Formula	System	Theory	Remark	Common logarithm of the net per-site reaction rate in s⁻¹ at 250 °C, competition from other reactions ignored	Common logarithm of the net per-site reaction rate in s⁻¹ at 400 °C, competition from other reactions ignored	Common logarithm of the net per-site reaction rate in s⁻¹ at 550 °C, competition from other reactions ignored
amorphous SiO2 with 4.1 OH/nm²	reaction O-H* + MoCl5 → O-MoCl4* + HCl at a full inhibitor layer of acetic acid (bound by AcOH + OH* → C2H3O2* + H2O; 3.4 per nm²), supercell area 1.45 nm², p_gas = 10 Pa	transition-state theory on r2SCAN+rVV10	not checked against measurements; one patch of a glass that a learned potential made; the slab has a lower form; with estimated vibrations	-13.6	-10.7	-8.8